First-principles data

KRbS3(100) slab (Cmc21), 14.7-Å-thick slab | SCAN | electron affinity χ: 3.12 eV
Pb2FeTaO6 (lead iron tantalate) (Fm-3m), neutral point defect V(Pb), calculated in a cell of 40 atoms | TPSS (remark: not the ground state) | calculated HOMO-LUMO gap: 0.000 eV
YAlO3 (yttrium orthoaluminate) (R-3c) | TPSS | calculated maximum bandgap in the neighbourhood of the Fermi energy: 5.187 eV | calculated HOMO-LUMO gap: 5.187 eV
Ge2N2O(010) slab (Cmc21), 5.8-Å-thick slab | GGA-PBEsol | calculated band gap: 1.53 eV
VMoS3Te (P3m1) | GGA-PBE | density of electronic states g(E) within roughly 0.4 eV on either side of the Fermi level: 0.391 states/eV per atom | spin polarisation of the electronic states near the Fermi level: -28.96 % | largest local spin magnetic moment μ_spin: 0.693 μ_B
WO2, (100) film, about 10 Å thick, with S for the outermost O | GGA-PBEsol | mean nearest-neighbour (NN) spacing: 1.999 Å | thickness t measured between outermost atomic centres: 10.96 Å | first-neighbor distance from a substitutional site to the film's host atoms: 2.271 Å
BiSb3Se4Te2 (Pm), nanosheet, 2-layer slab | r²SCAN | calculated band gap: 0.70 eV
laurionite-type HPbOBr(100) slab, 3.6-Å-thick slab | HSE | valence band maximum below the vacuum level: 6.59 eV
diamond (carbon), (111)-oriented surface, 16.5 Å thick hydrogen-passivated film | PBE+D3(BJ) | valence band maximum below the vacuum level: 3.42 eV
ordered Si0.5Sn0.25Ge0.25 (Pmm2) | PET-OMat-S (machine-learned potential) | B_0: 62 GPa
chalcopyrite silver indium diselenide(110) slab, 10.9-Å-thick slab | GGA-PBE | surface energy γ: 0.27 J m⁻²
ordered Hg0.5Cd0.5Se0.5Te0.375S0.125 (Imm2) | MACE-MPA-0+D3(BJ) (machine-learned potential) | formation energy per atom: -0.31 eV per atom
Cu2Co3(001) slab (C2/m), 3.9-Å-thick slab | GGA-PBE | vacuum work function: 4.06 eV
Sn2CuAu(10-10) slab (P-3m1), 7.3-Å-thick slab | RPBE (remark: doubtful) | density of electronic states g(E) within roughly 0.2 eV on either side of the Fermi level: 0.581 states/eV per atom
L12 PdFe3(111) slab (Pm-3m), 4.2-Å-thick slab | vdW-DF | vacuum work function: 4.60 eV
cubic BaTiO3 (Pm-3m) | GGA-PBEsol | length of lattice vector a: 3.970 Å | crystal density: 6.189 g/cm³ | mean nearest-neighbour (NN) spacing: 2.149 Å | average nearest-neighbor distance around Ti (CN = 6): 1.985 Å; vs experiment: a = 4 Å (cubic perovskite, high-temperature paraelectric phase), density 6 g/cm³ (cubic perovskite, approximate)
ordered Ge0.0625Si0.9375 (Amm2), point defect In(Si) (site 4 of 8), 1/30 substitution | GGA-PBE (remark: doubtful: it includes the strain energy of another functional's geometry) | ΔE_sub: 1.30 eV
Ge3N4 (germanium(IV) nitride) (I-43d), neutral point defect Cu(i), 28-atom simulation cell, Ge-rich chemical potentials | revPBE (remark: doubtful: it includes the strain energy of another functional's geometry) | formation enthalpy: 5.78 eV
Co7Rh3 (P3m1), point defect Fe(Co) (site 2 of 7), with 14.3% iron | r²SCAN | density of electronic states g(E) within roughly 0.4 eV on either side of the Fermi level: 0.961 states/eV per atom | spin polarisation of the electronic states near the Fermi level: -42.61 % | M_tot per cell: 15.81 μ_B | largest local spin magnetic moment μ_spin: 2.922 μ_B
Al2NiTa(100) slab (I-4m2), 7.6-Å-thick slab | PW91 | vacuum work function: 4.15 eV
Nb4WCN4 (P3m1), neutral O interstitial, 40-atom cell, from the pure elements | r²SCAN | formation enthalpy: 2.40 eV
Ga2AsN (P-4m2) | PET-OMAD-S (machine-learned potential) | VRH shear modulus G: 61.75 GPa | Hill-averaged Young's modulus: 154.6 GPa | enthalpy of mixing ΔH_mix from the F-43m end members GaAs and GaN: 294.1 meV per atom
Al3Cu(10-10) slab (P-3m1), 9.7-Å-thick slab | GGA-PBEsol | density of electronic states g(E) within roughly 0.2 eV on either side of the Fermi level: 0.316 states/eV per atom
Ni4HfY (F-43m) | GGA-PBE | formation energy per atom: -0.40 eV per atom